Calculated properties

1. trigonal Cd5HgS2Te4 [P3m1, trigonal], As_Te (site 4 of 4), 1/12 substitution: HSE (remark: doubtful: it includes the strain energy of another functional's geometry) substitutional energy 1.47 eV
2. monoclinic WB [C2/c, monoclinic], Cd_W, 1/14 substitution: GAM (remark: doubtful: it includes the strain energy of another functional's geometry) substitutional energy 4.87 eV
3. hexagonal MoN [P63/mmc, hexagonal], Gd_Mo (site 1 of 2), 1/16 substitution: r²SCAN (remark: doubtful: it includes the strain energy of another functional's geometry) substitutional energy -1.12 eV
4. B20 NiSi [P213, cubic], Co_Si, 1/16 substitution: rMS-RPBEl (remark: doubtful: it includes the strain energy of another functional's geometry) substitutional energy -0.99 eV
5. rhombohedral Pd3Te8 [R-3, rhombohedral], Sn_Pd, 1/9 substitution: PET-MAD-S 1.6 (machine-learned potential) substitutional energy 0.82 eV
6. monoclinic MgCu2SiSTe3 [Cm, monoclinic], Sb_Te (site 1 of 2), 1/12 substitution: HSE (remark: doubtful: it includes the strain energy of another functional's geometry) substitutional energy 1.74 eV
7. In2GaAs2Sb [P1], Sn substituting for Ga (next to 3 As and 1 Sb), 1 in 6: r²SCAN substitutional energy 0.92 eV
8. trigonal Zr3SSe4Te [P3m1, trigonal], As_S, 1/4 substitution: PET-OMAD-S (machine-learned potential) (remark: doubtful: it includes the strain energy of another functional's geometry) substitutional energy 1.92 eV
9. rhombohedral Pd2AuSi4 [R-3m, rhombohedral], Ge_Si (7-fold site), 1/28 substitution: vdW-DF3-opt2 (remark: doubtful: it includes the strain energy of another functional's geometry) substitutional energy 0.21 eV
10. Nb3In [Pm-3n], Cu substituting for Nb, 1 in 24: r2SCAN+rVV10 substitutional energy 0.37 eV
11. Ga2AsSb [Pmn21], Ge substituting for Ga (site 3 of 4), 1 in 16: LDA (remark: doubtful: it includes the strain energy of another functional's geometry) substitutional energy 1.11 eV
12. ZrNbSe4, Sb_Zr in a sheet, 1/6 substitution: r²SCAN substitutional energy 3.94 eV
13. Bi5SbS3Te6, Se_Te (site 2 of 6) in a sheet, 1/12 substitution: WC (remark: doubtful: it includes the strain energy of another functional's geometry) substitutional energy -0.42 eV
14. monoclinic ordered Zr0.5Ti0.5Te2 [P2/m, monoclinic], Sn_Te (next to 1 Ti and 2 Zr), 1/16 substitution: r2SCAN+D3(BJ) substitutional energy 2.21 eV
15. monoclinic TaWSSe3 [Cm, monoclinic], Br_Se (site 1 of 6), 1/12 substitution: r2SCAN+D3(BJ) substitutional energy -0.59 eV
16. MgP2 [Cmce], Pb substituting for P (3-fold site), 1 in 48: MS1 (remark: doubtful: it includes the strain energy of another functional's geometry) substitutional energy 2.44 eV
17. Hf2CrMn3 [R-3m], Ti substituting for Mn, 1 in 12: r²SCAN (remark: doubtful) substitutional energy 0.31 eV
18. tetragonal UIr2Si2 [I4/mmm, tetragonal], Sr_U, 1/6 substitution: MS-B86bl (remark: doubtful: it includes the strain energy of another functional's geometry) substitutional energy 0.06 eV
19. monoclinic Al7P4As3 [C2, monoclinic], Se_P (site 2 of 2), 1/8 substitution: HSE (remark: doubtful: it includes the strain energy of another functional's geometry) substitutional energy 0.82 eV
20. LaBiO2Te [I4mm], Pb substituting for Bi, 1 in 5: MACE-MPA-0 (machine-learned potential) substitutional energy -0.31 eV
21. monoclinic MnRhBi3 [C2/m, monoclinic], Zn_Mn (10-fold site), 1/6 substitution: AM05 (remark: doubtful: it includes the strain energy of another functional's geometry) substitutional energy -1.02 eV
22. trigonal SrMn2Sb2 [P-3m1, trigonal], Si_Sb, 1/12 substitution: MACE-MPA-0 (machine-learned potential) substitutional energy 0.76 eV
23. hexagonal Pd6Sn2Te [P-62m, hexagonal], Ag_Pd (13-fold site), 1/18 substitution: r²SCAN substitutional energy 0.87 eV
24. rhombohedral Zr3N4 [R-3m, rhombohedral], P_N (3-fold site), 1/28 substitution: r²SCAN substitutional energy 1.89 eV
25. monoclinic Al6PAs4Sb [Pm, monoclinic], Ge_Sb, 1/4 substitution: r2SCAN+D3(BJ)-ATM+SOC (remark: doubtful: it includes the strain energy of another functional's geometry) substitutional energy 0.80 eV
26. tetragonal HfNi2Si2 [I4/mmm, tetragonal], Zn_Si, 1/10 substitution: GGA-PBEsol substitutional energy 1.69 eV
27. AlB2-type MgB2 [P6/mmm], S substituting for B, 1 in 48: HSE substitutional energy -0.53 eV
28. tetragonal AgIn3P2Se2 [P-4m2, tetragonal], Pb_In (next to 4 P), 1/12 substitution: MS-PBEl (remark: doubtful: it includes the strain energy of another functional's geometry) substitutional energy 1.45 eV
29. monoclinic Cd4ZnSTe4 [Cm, monoclinic], Br_Te (site 2 of 4), 1/12 substitution: LDA (remark: doubtful) substitutional energy 0.09 eV
30. monoclinic NiBF5 [C2/c, monoclinic], Cl_F (site 1 of 3), 1/20 substitution: BEEF-vdW (remark: not the ground state; doubtful: it includes the strain energy of another functional's geometry) substitutional energy 1.98 eV
31. trigonal Pb3Ga3Ge2SbO14 [P321, trigonal], Sc_Pb, 1/6 substitution: r2SCAN+rVV10 substitutional energy -3.18 eV
32. Mg7In [Fm-3m], Sn substituting for In, 1 in 8: GGA-PBEsol (remark: doubtful) substitutional energy -0.17 eV